C12H23BrO3 (P-1)
functional: r²SCAN+rVV10
minimum H–O interatomic distance: 0.98 Å
minimum C–H interatomic distance: 1.09 Å
minimum C–O interatomic distance: 1.42 Å
minimum C–Br interatomic distance: 1.99 Å

Zr5Ge3O (P6_3/mcm)
functional: DFT (r2SCAN)
minimum Zr–O interatomic distance: 2.39 Å
minimum Zr–Ge interatomic distance: 2.79 Å
first-neighbor distance r(Zr–Zr): 2.81 Å

Sr4AgIn (P2_1/m)
functional: DFT (r2SCAN)
minimum Sr–Ag interatomic distance: 3.18 Å
minimum Sr–In interatomic distance: 3.32 Å

Fe2TcCl8 (C2/m)
functional: r²SCAN+U+rVV10
minimum Fe–Cl interatomic distance: 2.18 Å
minimum Tc–Cl interatomic distance: 2.37 Å

NaTlSn2Se4 (P2/m)
functional: r²SCAN+rVV10
minimum Sn–Se interatomic distance: 2.76 Å
minimum Na–Se interatomic distance: 2.96 Å
minimum Tl–Se interatomic distance: 3.14 Å

PtGeF6 (C2/m)
functional: r²SCAN+rVV10
minimum Ge–F interatomic distance: 1.72 Å
minimum Pt–F interatomic distance: 2.00 Å

Nb (P6_3/mmc)
functional: DFT (r2SCAN)
first-neighbor distance r(Nb–Nb): 2.67 Å

C16H24Br2O8 (P-1)
functional: r²SCAN+rVV10
minimum H–O interatomic distance: 0.98 Å
minimum C–H interatomic distance: 1.09 Å
minimum C–O interatomic distance: 1.22 Å
first-neighbor distance r(C–C): 1.39 Å
minimum C–Br interatomic distance: 1.89 Å

Ge3SbTe6 (P2_1/m)
functional: r²SCAN+rVV10
minimum Ge–Te interatomic distance: 2.68 Å
minimum Sb–Te interatomic distance: 2.85 Å
first-neighbor distance r(Te–Te): 2.88 Å

Sr2Rh5Cu5 (Pmmm)
functional: DFT (r2SCAN)
first-neighbor distance r(Cu–Cu): 2.54 Å
minimum Rh–Cu interatomic distance: 2.54 Å
minimum Sr–Cu interatomic distance: 3.03 Å

C4HF3N2O (P2_1/c)
functional: r²SCAN+rVV10
minimum H–N interatomic distance: 1.04 Å
minimum C–O interatomic distance: 1.24 Å
minimum C–N interatomic distance: 1.28 Å
minimum C–F interatomic distance: 1.32 Å

Tl3Pu2TiSe6 (C2/m)
functional: r²SCAN+rVV10
minimum Ti–Se interatomic distance: 2.66 Å
minimum Pu–Se interatomic distance: 2.90 Å
minimum Tl–Se interatomic distance: 3.23 Å

Ca4Hg3Sb (I4/mmm)
functional: DFT (r2SCAN)
minimum Ca–Hg interatomic distance: 3.17 Å
minimum Ca–Sb interatomic distance: 3.33 Å

SrCu3Ga2 (Cmcm)
functional: DFT (r2SCAN)
minimum Cu–Ga interatomic distance: 2.47 Å
first-neighbor distance r(Cu–Cu): 2.50 Å
minimum Sr–Cu interatomic distance: 3.16 Å

Rb2LaYS4 (P2/m)
functional: r²SCAN+rVV10
minimum Y–S interatomic distance: 2.77 Å
minimum La–S interatomic distance: 2.88 Å
minimum Rb–S interatomic distance: 3.29 Å

AgAu6Al2 (C2/m)
functional: DFT (r2SCAN)
minimum Au–Al interatomic distance: 2.52 Å
minimum Ag–Au interatomic distance: 2.84 Å